Computed values

Calculations on Bi2InMgPd8Mn4 (#12) with PBEsol yield a mean distance from In to its 8 nearest neighbours of 2.745 Å and a mean distance from Mg to its 8 nearest neighbours of 2.685 Å. Calculations on BiYIr4O12 (#12) with LDA yield a density of states within about 0.4 eV of the Fermi level of 0.714 states/eV per atom, a spin polarisation near the Fermi level of -5.48 % and a largest spin moment on one atom of 0.444 μB. Calculations on an Al2MgBa2As4(010) slab (#12) (4.0 Å film) with HSE12 (remark: doubtful: it includes the strain energy of another functional's geometry) yield a surface energy of 0.5 J/m2. Calculations on Lu2S2Te (Immm) with PBEsol yield a volume of 27 Å³/atom.